First-principles data

KHoS₂ [#166], temperature: 300, carriers: holes, doping: 19; perturbation theory (PBEsol); ε∞ used in AMSET: 5.1
zinc blende BeO, temperature: 300, bands: hse06, carriers: holes, doping: 19; perturbation theory (r²SCAN); ε∞ used in AMSET: 3.0
LuAgCd2Se4 [P3m1], temperature: 300, bands: hse06, carriers: electrons, doping: 19; perturbation theory (r²SCAN); ε∞ used in AMSET: 6.7
Ga₂Al₄O₉ [#165], temperature: 300, bands: hse06, carriers: holes, doping: 19; perturbation theory (r²SCAN); ε∞ used in AMSET: 3.4
Cu3TaPdTe4 [P-43m], temperature: 300, bands: hse06, carriers: holes, doping: 19; perturbation theory (r²SCAN); ε∞ used in AMSET: 12.3
SrAgSb [#194], temperature: 600, bands: hse06, carriers: electrons, doping: 19; perturbation theory (r²SCAN); ε∞ used in AMSET: 12.9
CdZnGe₂O₆ [#146], temperature: 300, carriers: electrons, doping: 19; DFT-r2SCAN; ε∞ used in AMSET: 4.1; relative permittivity εr (static, AMSET input): 14.3; effective polar-optical-phonon (POP) energy: 61 meV; input longitudinal modulus for the AMSET calculation: 237 GPa
Y₂CBr₂ [#164]; perturbation theory (r²SCAN); ε∞ used in AMSET: 6.7
KBeB₂N₃ [#63], temperature: 300, bands: hse06, carriers: holes, doping: 19; perturbation theory (r²SCAN); ε∞ used in AMSET: 3.2
ordered Mg₀.₅Hg₀.₅O [#194], temperature: 300, bands: hse06, carriers: holes, doping: 19; perturbation theory (r²SCAN); ε∞ used in AMSET: 4.8
ZnBe4Se5 [Imm2], temperature: 300, bands: hse06, carriers: holes, doping: 19; perturbation theory (r²SCAN); ε∞ used in AMSET: 5.7
ZnBe₄S₅ [#82], temperature: 900, bands: hse06, carriers: holes, doping: 19; perturbation theory (r²SCAN); ε∞ used in AMSET: 5.1
ordered Mg₀.₅Zn₀.₅O [#26], temperature: 300, bands: hse06, carriers: holes, doping: 19; perturbation theory (r²SCAN); ε∞ used in AMSET: 3.4
TlErTe₂ [#166], temperature: 600, carriers: holes, doping: 19; perturbation theory (PBEsol); ε∞ used in AMSET: 10.8
CsCuO2 [Cmcm]; perturbation theory (r²SCAN); ε∞ used in AMSET: 3.6
CaAlSiH [P3m1], temperature: 300, bands: hse06, carriers: holes, doping: 19; perturbation theory (r²SCAN); ε∞ used in AMSET: 12.1
β-TeO₂, temperature: 300, bands: hse06, carriers: holes, doping: 19; perturbation theory (r²SCAN); ε∞ used in AMSET: 4.5
ZrSeS [P3m1], temperature: 300, bands: hse06, carriers: electrons, doping: 19; perturbation theory (r²SCAN); ε∞ used in AMSET: 9.5
LiI [#129], temperature: 300, bands: hse06, carriers: holes, doping: 19; perturbation theory (r²SCAN); ε∞ used in AMSET: 3.2
CuBe₂GaS₄ [#82], temperature: 300, bands: hse06, carriers: holes, doping: 19; perturbation theory (r²SCAN); ε∞ used in AMSET: 5.9
tetragonal TlInTe₂, temperature: 300, carriers: electrons, doping: 19; DFT-r2SCAN; ε∞ used in AMSET: 11.2
InSCl [P21/m], temperature: 300, bands: hse06, carriers: electrons, doping: 19; perturbation theory (r²SCAN); ε∞ used in AMSET: 4.5